Computed values

amorphous InGaZnO4 of low density (5.24 g/cm³), In atom (bonded to 5 O at 2.07 to 2.21 Å), defect-free, quenched sample 1; r2SCAN (remark: such values missed their lab check, which had only other elements; a learned potential made the glass); ¹¹⁵In C_Q 278 MHz; η (EFG) 0.82